Calculations on Fe at the Σ19 (116)[1-10] symmetric tilt grain boundary in bcc Mo (one solute atom per 0.61 nm²) with r²SCAN (remark: this method missed its lab check) yield an E_seg at the most favorable segregation site, relative to a substitutional site in bulk Mo (negative if bound) of -1.01 eV.

With rev-vdW-DF2 + harmonic transition-state theory, we obtain for outward F migration at the Ni-terminated (100) surface of Ni2Si in its δ phase (axes b < a < c, 1.9 F atoms/nm², from its most stable site up to 2.15 Å deep to that on the surface) (remark: not checked against measurements; rough, as the saddle is mainly a motion of other atoms; the saddle leads to a state with a displaced host atom) a log10 k (k in s⁻¹) at 200 °C of 8.8, a log10 k (k in s⁻¹) at 300 °C of 9.5 and a log10 k (k in s⁻¹) at 400 °C of 10.0.

Calculations on a 4-atom Sb cluster on 4H-SiC(0001), with one H on each top Si atom (unreacted with the surface) with rev-vdW-DF2 (remark: the same calculation in r2SCAN+rVV10 missed its lab check) yield a flat-lying to heaped or upright conversion energy of -1.78 eV.

With HSE06 ΔSCF on r2SCAN+rVV10 geometries, we obtain for a surface Al atom (bonded to F and 3 N; 1.7 Å below the adsorbate-free surface's top heavy atom; one of 3 alike) beside intact adsorbed SiMe3Cl on AlN(0001) slab with three F adatoms per four first-layer Al atoms (coverage 1.00 per nm²) (remark: its lab check passed, but had no case like this; the slab has an unscreened polarization field; the slab's own field lowers the top's lines by roughly 0.55 eV against the substrate's; its calibration, in a metal, may not carry over; at best metastable, as a reacted form is lower; a bond of the surface opens) an Al 2p3/2 core ionization energy (relative to the vacuum level of the surface with no adsorbate, calibrated using one experimental peak) of 79.74 eV.

With rev-vdW-DF2, we obtain for MoO2Cl2* → MoOCl2* + O* on the Si-terminated Mo3Si(110) surface with 3.7 N(CH3)2/nm² preadsorbed (1.35 nm² cell) (remark: this method missed its lab check on clean surfaces' barriers; the layer rearranges into a higher form than its reference, and a lower one may exist; the search may have missed a lower arrangement of the layer) a barrier height from the adsorbed reactant to the transition state of 0.60 eV, a transition-state energy referenced to the vapour-phase reactant of -1.93 eV and a change in transition-state energy from the clean surface, with both energies relative to the gas of 0.32 eV.

With RPBE-D3//r2SCAN+rVV10, we obtain for the CO adsorption complex on OH-covered amorphous Ta2O5, with 4.7 OH groups/nm² (coverage 0.79 per nm², intact) (remark: not checked against measurements; one small patch, and a learned potential made the glass; the surface is metastable, as it has a lower form) an adsorption energy, negative when adsorption is favourable of -0.25 eV.

With PBEsol on HSE06 geometries, we obtain for Ge on Al's site next to La on Al's site in α-Al2O3 (space group R-3c) (charge 0, spin 1/2, about C1 symmetry, nucleus: O with 3 Al at 1.82 to 1.97 Å and 1 Ge at 1.96 Å, 1.96 Å from the atom with the most spin) (remark: this charge is never the stable one) an isotropic ¹⁷O HFCC of -103 MHz, an A_dip(¹⁷O) (A∥ = A_iso + 2A_dip) of -17.9 MHz, an eQV_zz/h at the ¹⁷O nucleus of 2.42 MHz and a net spin within the atom's Voronoi cell of 0.112 electrons.

Calculations on a complex of Al at the Y position and Hf at the Y position in cubic yttrium(III) oxide (in its lowest form at each charge) with HSE06 (remark: the supercell may bias an open shell's anisotropy; unreliable, as a carrier is only weakly bound; not checked against measurements) yield a CTL (+1/0) referenced to the valence band edge, cell volume changed hydrostatically by -1.5% of 5.089 eV, a CTL (+1/0) referenced to the valence band edge, cell volume changed hydrostatically by +1.5% of 5.018 eV, a charge transition level ε(+1/0) relative to the VBM at -2% biaxial strain in the (001) plane, most favorable defect orientation of 5.086 eV, a charge transition level ε(+1/0) relative to the VBM at +2% biaxial strain in the (001) plane, most favorable defect orientation of 4.988 eV, a defect level E(+1/0) − Ev in the most stable orientation, uniaxially stressed along [110] to -1% strain of 5.059 eV and a defect level E(+1/0) − Ev in the most stable orientation, uniaxially stressed along [110] to +1% strain of 5.047 eV.